First-principles data

formula	space group	theory	remark	highest zone-center phonon frequency [cm⁻¹]
Tl2As2TiS6	P-3	DFT-PBE	without LO-TO splitting	353